Computed values

C2 Eu1 (C2/c, no. 15); r2SCAN meta-GGA; shear modulus: 28.9 GPa; Young's modulus: 73.2 GPa; Poisson ratio: 0.27; density: 5.76 g/cm³; hydrostatic bulk modulus: 51.7 GPa; universal anisotropy index: 3.5